Computed values

Ta5C3As2 (R-3m, #166) was studied in WC, where its average DOS within approximately ±0.2 eV of the Fermi level equals 0.406 states/eV per atom.
the Sc-Nb-Al compound ScNb2Al4 (I4/mmm, #139) was studied in OFR2, where its average DOS within approximately ±0.2 eV of the Fermi level equals 0.440 states/eV per atom.
the V-Cr compound VCr7 (I4/mmm, #139) (under 6 GPa pressure) was studied in PBEsol, where its average DOS within approximately ±0.2 eV of the Fermi level equals 0.589 states/eV per atom.
Within HSE12s, ErRu2GaC (Cmcm) (remark: doubtful: the cells may be in different spin or electronic states, so their differences needn't come from the stated change) is found to have an average DOS within approximately ±0.2 eV of the Fermi level of 0.433 states/eV per atom.
Fe2PdB2 (iron palladium boride) (P4/mbm, #127) was studied in r²SCAN, where its average DOS within approximately ±0.2 eV of the Fermi level equals 0.539 states/eV per atom, its spin polarisation in the vicinity of the Fermi level equals -40.42 % and its largest atomic spin magnetic moment equals 2.579 μ_B.
Within r²SCAN, UFe4Si4 (uranium iron silicide) (I4/m, #87) (+2.4% isotropic strain within the (001) plane) (remark: not the ground state) is found to have an average DOS within approximately ±0.2 eV of the Fermi level of 0.760 states/eV per atom, a spin polarisation in the vicinity of the Fermi level of -34.23 % and a largest atomic spin magnetic moment of 2.417 μ_B.
CsLaTa2O6 (Fm-3m) was studied in SCAN, where its average DOS within approximately ±0.2 eV of the Fermi level equals 0.292 states/eV per atom.
Within MS-B86bl, CrCu2GeSe4 (I-42m, #121) is found to have an average DOS within approximately ±0.2 eV of the Fermi level of 0.231 states/eV per atom, a spin polarisation in the vicinity of the Fermi level of 99.98 % and a largest atomic spin magnetic moment of 3.759 μ_B.